Relaxed structures from a DFT study of the ligand transfer Cl* + H(Me2amd) → Me2amd* + HCl (Me2amd = N,N'-dimethylacetamidinate), which hands Me2amd to a top La atom (originally bonded to 8 Cl) on LaCl3(10-10)

They can include metastable forms and reference structures, such as a clean host or a free molecule. Learned potentials proposed many of the starting structures, and made any amorphous part.

A slab (C4Cl72H10La24N2), relaxed in r2SCAN+rVV10 with the first 24 atoms held:
112
Lattice="14.9225 0 0 7.4612 13.1115 0 0 0 30" pbc="T T F"
Cl 4.605 1.092 6.001
Cl 12.065 1.092 6
Cl 4.604 5.463 6
Cl 12.065 5.463 6
Cl 12.065 9.834 6
Cl 19.526 9.833 6
Cl 1.692 1.092 7.38
Cl 9.152 1.092 7.381
Cl 9.153 5.463 7.381
Cl 16.614 5.463 7.381
Cl 9.153 9.833 7.381
Cl 16.614 9.833 7.381
La 3.735 3.277 7.649
La 11.196 3.277 7.649
La 11.196 7.648 7.649
La 18.657 7.647 7.649
La 11.196 12.018 7.649
La 18.657 12.018 7.649
Cl 6.613 3.278 7.957
Cl 14.074 3.277 7.956
Cl 6.613 7.648 7.957
Cl 14.074 7.648 7.956
Cl 14.074 12.018 7.957
Cl 21.535 12.018 7.956
Cl 4.503 1.092 9.486
Cl 11.955 1.092 9.476
Cl 4.499 5.457 9.486
Cl 11.957 5.463 9.486
Cl 11.96 9.839 9.486
Cl 19.418 9.833 9.485
La 7.436 1.092 9.776
La 14.882 1.093 9.772
La 7.432 5.458 9.766
La 14.884 5.454 9.767
La 7.423 9.842 9.765
La 14.893 9.838 9.766
Cl 1.93 3.269 9.973
Cl 9.403 3.275 9.968
Cl 16.854 7.64 9.97
Cl 9.393 7.656 9.969
Cl 9.391 12.028 9.973
Cl 16.864 12.02 9.968
Cl 6.313 3.268 11.394
Cl 13.723 3.255 11.392
Cl 6.281 7.646 11.371
Cl 13.742 7.651 11.371
Cl 13.772 12.027 11.393
Cl 21.185 12.04 11.39
Cl 1.132 1.094 12.5
Cl 8.667 1.09 12.493
Cl 16.074 5.429 12.461
Cl 8.654 5.464 12.459
Cl 16.114 9.833 12.46
Cl 8.616 9.866 12.458
Cl 12.97 5.46 13.846
Cl 5.568 1.092 13.893
Cl 5.533 5.438 13.854
Cl 20.433 9.838 13.851
Cl 12.993 9.86 13.859
Cl 12.962 1.09 14.035
La 14.943 7.636 14.046
La 7.483 7.66 14.046
La 7.547 3.28 14.101
La 14.898 3.268 14.109
La 7.444 12.027 14.099
La 15.006 12.016 14.104
Cl 17.88 7.598 14.312
Cl 10.42 7.702 14.313
Cl 2.944 3.248 14.361
Cl 10.408 12.047 14.361
Cl 10.421 3.257 14.456
Cl 17.884 12.036 14.459
Cl 0.847 1.09 15.948
Cl 8.284 5.535 15.853
Cl 15.761 5.452 15.882
Cl 8.3 9.846 15.881
Cl 15.743 9.762 15.856
Cl 8.313 1.09 15.996
La 11.169 5.526 16.149
La 3.761 1.094 16.165
La 3.729 5.447 16.154
La 18.625 9.766 16.155
La 11.186 9.851 16.159
Cl 5.759 7.635 16.442
Cl 13.221 7.662 16.444
La 11.177 1.088 16.54
Cl 5.781 3.287 16.472
Cl 13.206 3.341 16.55
Cl 13.236 12.009 16.479
Cl 20.675 11.951 16.543
Cl 17.769 7.566 17.835
Cl 10.309 7.728 17.835
Cl 2.883 3.266 17.857
Cl 10.19 3.615 17.874
Cl 17.654 11.683 17.878
Cl 10.329 12.048 17.86
H 14.159 0.748 18.066
H 1.283 1.038 18.892
N 11.864 1.081 18.931
N 14.156 1.043 19.032
H 9.763 1.071 18.995
C 12.969 1.215 19.621
C 15.453 1.268 19.639
C 10.614 1.118 19.681
H 15.586 2.308 19.942
H 10.518 0.25 20.34
H 10.494 2.041 20.252
H 0.697 0.609 20.493
C 12.951 1.56 21.077
H 12.487 2.539 21.211
H 13.943 1.584 21.514
H 12.342 0.84 21.623

A slab (C4Cl72H10La24N2), relaxed in r2SCAN+rVV10 with the first 24 atoms held:
112
Lattice="14.9225 0 0 7.4612 13.1115 0 0 0 30" pbc="T T F"
Cl 4.605 1.092 6.001
Cl 12.065 1.092 6
Cl 4.604 5.463 6
Cl 12.065 5.463 6
Cl 12.065 9.834 6
Cl 19.526 9.833 6
Cl 1.692 1.092 7.38
Cl 9.152 1.092 7.381
Cl 9.153 5.463 7.381
Cl 16.614 5.463 7.381
Cl 9.153 9.833 7.381
Cl 16.614 9.833 7.381
La 3.735 3.277 7.649
La 11.196 3.277 7.649
La 11.196 7.648 7.649
La 18.657 7.647 7.649
La 11.196 12.018 7.649
La 18.657 12.018 7.649
Cl 6.613 3.278 7.957
Cl 14.074 3.277 7.956
Cl 6.613 7.648 7.957
Cl 14.074 7.648 7.956
Cl 14.074 12.018 7.957
Cl 21.535 12.018 7.956
Cl 4.502 1.092 9.486
Cl 11.956 1.092 9.476
Cl 4.499 5.455 9.486
Cl 11.957 5.464 9.486
Cl 11.96 9.84 9.486
Cl 19.418 9.832 9.486
La 7.436 1.092 9.781
La 14.884 1.093 9.77
La 7.432 5.453 9.769
La 14.884 5.457 9.765
La 7.423 9.838 9.764
La 14.893 9.842 9.769
Cl 1.929 3.272 9.97
Cl 9.404 3.274 9.97
Cl 16.855 7.644 9.969
Cl 9.394 7.651 9.968
Cl 9.39 12.025 9.97
Cl 16.865 12.022 9.97
Cl 6.313 3.265 11.399
Cl 13.724 3.26 11.388
Cl 6.283 7.635 11.367
Cl 13.743 7.66 11.368
Cl 13.774 12.031 11.4
Cl 21.185 12.038 11.386
Cl 1.134 1.095 12.483
Cl 8.666 1.093 12.5
Cl 16.076 5.437 12.454
Cl 8.652 5.455 12.467
Cl 16.113 9.84 12.467
Cl 8.619 9.857 12.451
Cl 12.967 5.478 13.831
Cl 20.432 9.817 13.824
Cl 5.569 1.093 13.92
Cl 5.535 5.429 13.87
Cl 12.995 9.867 13.868
Cl 12.962 1.096 14.025
La 14.942 7.644 14.047
La 7.481 7.652 14.045
La 7.544 3.271 14.121
La 14.907 3.278 14.094
La 7.45 12.02 14.086
La 15.006 12.025 14.121
Cl 17.879 7.591 14.313
Cl 10.421 7.699 14.314
Cl 2.947 3.254 14.36
Cl 10.409 12.044 14.358
Cl 10.426 3.261 14.463
Cl 17.886 12.036 14.457
Cl 0.834 1.092 15.907
Cl 8.286 5.529 15.868
Cl 15.76 5.463 15.874
Cl 8.301 9.834 15.869
Cl 15.745 9.77 15.869
Cl 8.35 1.089 16.008
La 11.169 5.537 16.139
La 18.629 9.762 16.134
La 3.723 1.093 16.189
La 3.72 5.438 16.169
La 11.181 9.859 16.165
Cl 5.758 7.633 16.443
Cl 13.217 7.664 16.444
La 11.257 1.092 16.529
Cl 5.772 3.28 16.499
Cl 13.199 3.404 16.514
Cl 20.669 11.897 16.491
Cl 13.229 12.016 16.499
Cl 17.771 7.578 17.839
Cl 10.306 7.719 17.835
Cl 2.839 3.258 17.855
Cl 10.173 3.567 17.883
Cl 17.681 11.709 17.887
Cl 10.295 12.036 17.855
H 14.2 1.435 18.144
N 12.265 1.071 18.832
C 13.714 0.93 18.975
H 21.506 13 18.96
H 9.993 1.879 19.262
C 11.504 0.676 19.822
N 10.226 1.087 19.851
H 14.068 1.406 19.893
H 16.458 12.587 20.417
H 8.267 1.083 20.489
C 9.179 0.521 20.675
H 20.422 12.538 20.785
H 18.745 12.002 20.935
C 19.401 12.876 20.923
H 9.417 0.594 21.738
H 11.851 0.255 21.894

A slab (C4Cl72H10La24N2), relaxed in r2SCAN+rVV10 with the first 24 atoms held:
112
Lattice="14.9225 0 0 7.4612 13.1115 0 0 0 30" pbc="T T F"
Cl 4.605 1.092 6.001
Cl 12.065 1.092 6
Cl 4.604 5.463 6
Cl 12.065 5.463 6
Cl 12.065 9.834 6
Cl 19.526 9.833 6
Cl 1.692 1.092 7.38
Cl 9.152 1.092 7.381
Cl 9.153 5.463 7.381
Cl 16.614 5.463 7.381
Cl 9.153 9.833 7.381
Cl 16.614 9.833 7.381
La 3.735 3.277 7.649
La 11.196 3.277 7.649
La 11.196 7.648 7.649
La 18.657 7.647 7.649
La 11.196 12.018 7.649
La 18.657 12.018 7.649
Cl 6.613 3.278 7.957
Cl 14.074 3.277 7.956
Cl 6.613 7.648 7.957
Cl 14.074 7.648 7.956
Cl 14.074 12.018 7.957
Cl 21.535 12.018 7.956
Cl 4.5 1.092 9.486
Cl 11.956 1.092 9.475
Cl 4.498 5.455 9.485
Cl 11.959 5.464 9.487
Cl 11.959 9.841 9.485
Cl 19.419 9.832 9.486
La 7.434 1.091 9.784
La 14.885 1.091 9.765
La 7.432 5.45 9.772
La 14.884 5.462 9.763
La 7.422 9.835 9.763
La 14.894 9.847 9.773
Cl 1.928 3.273 9.97
Cl 9.404 3.275 9.971
Cl 9.394 7.648 9.97
Cl 16.855 7.648 9.97
Cl 9.389 12.022 9.97
Cl 16.866 12.021 9.971
Cl 6.31 3.264 11.401
Cl 13.725 3.256 11.381
Cl 6.281 7.631 11.366
Cl 13.745 7.668 11.367
Cl 13.772 12.03 11.404
Cl 21.184 12.039 11.382
Cl 1.145 1.09 12.482
Cl 8.662 1.091 12.493
Cl 16.08 5.447 12.452
Cl 8.644 5.452 12.479
Cl 16.106 9.847 12.48
Cl 8.614 9.85 12.451
Cl 12.964 5.49 13.802
Cl 20.421 9.807 13.818
Cl 5.553 1.09 13.924
Cl 5.525 5.429 13.874
Cl 12.989 9.868 13.887
Cl 12.968 1.091 14.035
La 7.464 7.65 14.049
La 7.54 3.253 14.131
La 14.915 3.273 14.067
La 14.934 7.651 14.05
La 7.45 12.019 14.072
La 15.006 12.042 14.138
Cl 17.869 7.61 14.324
Cl 10.41 7.701 14.312
Cl 2.939 3.251 14.371
Cl 10.4 12.043 14.373
Cl 10.422 3.246 14.467
Cl 17.886 12.042 14.47
Cl 0.809 1.096 15.945
Cl 8.27 5.514 15.889
Cl 15.761 5.464 15.87
Cl 8.302 9.825 15.871
Cl 15.73 9.784 15.899
Cl 8.362 1.095 15.983
La 11.138 5.52 16.088
La 18.601 9.789 16.138
La 3.707 1.093 16.203
La 3.72 5.45 16.171
La 11.175 9.854 16.181
Cl 13.203 3.434 16.428
Cl 5.74 7.649 16.446
Cl 13.206 7.635 16.444
Cl 20.671 11.859 16.431
Cl 5.749 3.277 16.502
Cl 13.208 12.022 16.509
La 11.347 1.077 16.648
Cl 17.753 7.59 17.84
Cl 10.309 7.681 17.835
Cl 2.821 3.284 17.872
Cl 10.195 3.476 17.904
Cl 17.677 11.844 17.902
Cl 10.272 12.032 17.869
N 12.768 1.055 18.87
H 14.495 4.655 18.904
H 21.58 12.493 18.947
H 12.031 3.367 19.096
H 19.87 12.119 19.135
C 13.488 2.039 19.381
N 12.981 3.272 19.439
C 20.639 12.844 19.377
H 15.356 0.991 19.506
H 13.019 5.327 19.615
C 13.724 4.497 19.663
H 15.472 2.728 19.785
C 14.858 1.846 19.954
H 20.739 12.864 20.465
H 14.185 4.512 20.651
H 14.799 1.68 21.034

A slab (C4Cl71H9La24N2), relaxed in r2SCAN+rVV10 with the first 24 atoms held:
110
Lattice="14.9225 0 0 7.4612 13.1115 0 0 0 30" pbc="T T F"
Cl 4.605 1.092 6.001
Cl 12.065 1.092 6
Cl 4.604 5.463 6
Cl 12.065 5.463 6
Cl 12.065 9.834 6
Cl 19.526 9.833 6
Cl 1.692 1.092 7.38
Cl 9.152 1.092 7.381
Cl 9.153 5.463 7.381
Cl 16.614 5.463 7.381
Cl 9.153 9.833 7.381
Cl 16.614 9.833 7.381
La 3.735 3.277 7.649
La 11.196 3.277 7.649
La 11.196 7.648 7.649
La 18.657 7.647 7.649
La 11.196 12.018 7.649
La 18.657 12.018 7.649
Cl 6.613 3.278 7.957
Cl 14.074 3.277 7.956
Cl 6.613 7.648 7.957
Cl 14.074 7.648 7.956
Cl 14.074 12.018 7.957
Cl 21.535 12.018 7.956
Cl 4.5 1.095 9.484
Cl 11.959 1.093 9.481
Cl 4.498 5.458 9.485
Cl 11.96 5.461 9.484
Cl 11.959 9.835 9.486
Cl 19.418 9.833 9.484
La 7.431 1.098 9.774
La 14.889 1.095 9.771
La 7.428 5.459 9.773
La 14.889 5.458 9.77
La 7.425 9.832 9.765
La 14.89 9.835 9.764
Cl 1.934 3.276 9.97
Cl 9.399 3.276 9.973
Cl 9.396 7.646 9.968
Cl 16.856 7.645 9.969
Cl 9.394 12.021 9.97
Cl 16.856 12.024 9.97
Cl 6.298 3.273 11.4
Cl 13.743 3.271 11.391
Cl 6.283 7.64 11.375
Cl 13.747 7.647 11.375
Cl 13.745 12.03 11.383
Cl 21.2 12.024 11.378
Cl 1.165 1.1 12.479
Cl 8.642 1.093 12.494
Cl 8.625 5.462 12.476
Cl 16.097 5.451 12.473
Cl 8.635 9.83 12.456
Cl 16.098 9.841 12.456
Cl 5.529 1.104 13.907
Cl 12.986 1.083 13.946
Cl 5.515 5.457 13.898
Cl 12.986 5.466 13.877
Cl 12.982 9.838 13.863
Cl 20.428 9.812 13.85
La 7.511 3.281 14.122
La 14.929 3.274 14.106
La 7.479 7.649 14.076
La 14.954 7.639 14.061
La 7.485 12.005 14.061
La 14.947 12.025 14.07
Cl 2.946 3.283 14.393
Cl 10.403 3.299 14.416
Cl 10.421 7.647 14.355
Cl 17.883 7.66 14.394
Cl 10.422 12.034 14.369
Cl 17.863 12.018 14.439
Cl 15.76 9.812 15.847
Cl 0.83 1.081 15.923
Cl 8.281 5.498 15.91
Cl 15.774 5.486 15.908
Cl 8.327 9.816 15.875
Cl 8.303 1.061 15.966
La 3.705 1.104 16.207
La 3.717 5.493 16.208
La 11.172 5.472 16.206
La 11.184 9.827 16.177
La 18.662 9.909 16.23
La 11.212 1.066 16.356
Cl 20.746 11.869 16.422
Cl 5.754 3.287 16.496
Cl 13.239 3.343 16.503
Cl 5.752 7.68 16.481
Cl 13.229 7.662 16.462
Cl 13.224 12.006 16.479
H 15.934 11.808 17.656
Cl 2.841 3.294 17.87
Cl 10.291 3.403 17.911
Cl 10.321 7.684 17.864
Cl 17.783 7.712 17.9
Cl 10.314 12.02 17.861
N 18.019 12.032 17.869
C 16.712 11.556 18.373
N 12.101 0.459 18.533
H 16.671 10.47 18.534
C 18.812 12.554 18.859
H 13.483 1.926 19.031
H 16.438 12.032 19.318
C 13.092 0.998 19.443
H 13.932 0.305 19.562
C 18.829 11.973 20.247
H 18.311 11.018 20.293
H 12.673 1.212 20.431
H 19.864 11.83 20.562
H 18.37 12.655 20.967

A slab (C4Cl72H10La24N2), relaxed in r2SCAN+rVV10 with the first 24 atoms held:
112
Lattice="14.9225 0 0 7.4612 13.1115 0 0 0 30" pbc="T T F"
Cl 4.605 1.092 6.001
Cl 12.065 1.092 6
Cl 4.604 5.463 6
Cl 12.065 5.463 6
Cl 12.065 9.834 6
Cl 19.526 9.833 6
Cl 1.692 1.092 7.38
Cl 9.152 1.092 7.381
Cl 9.153 5.463 7.381
Cl 16.614 5.463 7.381
Cl 9.153 9.833 7.381
Cl 16.614 9.833 7.381
La 3.735 3.277 7.649
La 11.196 3.277 7.649
La 11.196 7.648 7.649
La 18.657 7.647 7.649
La 11.196 12.018 7.649
La 18.657 12.018 7.649
Cl 6.613 3.278 7.957
Cl 14.074 3.277 7.956
Cl 6.613 7.648 7.957
Cl 14.074 7.648 7.956
Cl 14.074 12.018 7.957
Cl 21.535 12.018 7.956
Cl 4.502 1.092 9.486
Cl 11.956 1.092 9.477
Cl 4.499 5.456 9.486
Cl 11.957 5.464 9.486
Cl 11.96 9.841 9.486
Cl 19.418 9.832 9.486
La 7.436 1.092 9.781
La 14.884 1.091 9.77
La 7.432 5.454 9.769
La 14.884 5.457 9.764
La 7.422 9.838 9.765
La 14.893 9.842 9.768
Cl 1.929 3.271 9.97
Cl 9.404 3.274 9.97
Cl 16.855 7.644 9.968
Cl 9.393 7.652 9.969
Cl 9.39 12.023 9.97
Cl 16.865 12.022 9.97
Cl 6.312 3.266 11.399
Cl 13.724 3.259 11.387
Cl 6.282 7.637 11.369
Cl 13.743 7.66 11.367
Cl 13.773 12.031 11.399
Cl 21.185 12.036 11.388
Cl 1.134 1.09 12.483
Cl 8.666 1.092 12.499
Cl 16.08 5.44 12.452
Cl 8.651 5.456 12.467
Cl 16.112 9.84 12.466
Cl 8.615 9.857 12.455
Cl 12.97 5.478 13.828
Cl 20.429 9.818 13.833
Cl 5.568 1.092 13.917
Cl 5.534 5.431 13.869
Cl 12.995 9.866 13.869
Cl 12.965 1.09 14.024
La 14.941 7.644 14.046
La 7.481 7.652 14.049
La 7.543 3.272 14.119
La 14.911 3.279 14.088
La 7.447 12.017 14.093
La 15.005 12.025 14.118
Cl 17.882 7.599 14.316
Cl 10.417 7.702 14.315
Cl 2.948 3.254 14.358
Cl 10.408 12.041 14.359
Cl 10.425 3.261 14.456
Cl 17.888 12.033 14.457
Cl 0.839 1.091 15.902
Cl 8.282 5.524 15.872
Cl 15.763 5.464 15.871
Cl 8.3 9.834 15.875
Cl 15.746 9.768 15.867
Cl 8.35 1.096 16.003
La 11.165 5.53 16.139
La 18.628 9.763 16.141
La 3.726 1.092 16.187
La 3.72 5.439 16.167
La 11.181 9.857 16.168
Cl 5.755 7.634 16.445
Cl 13.217 7.662 16.444
La 11.257 1.092 16.518
Cl 5.769 3.28 16.499
Cl 13.211 3.402 16.5
Cl 20.661 11.892 16.516
Cl 13.233 12.016 16.496
Cl 17.767 7.58 17.837
Cl 10.308 7.719 17.839
Cl 2.835 3.259 17.854
Cl 10.224 3.575 17.892
Cl 17.627 11.739 17.877
Cl 10.302 12.038 17.856
H 14.145 0.952 18.007
N 12.228 1.09 18.828
C 13.676 1.225 18.949
H 13.992 2.245 19.187
H 9.937 0.346 19.253
H 14.07 0.543 19.709
N 10.208 1.086 19.89
C 11.5 1.45 19.855
H 8.214 1.321 20.345
H 9.184 2.759 20.647
H 12.408 3.216 20.615
C 9.173 1.671 20.718
C 12.044 2.256 20.99
H 12.897 1.739 21.432
H 9.263 1.37 21.765
H 11.305 2.435 21.764
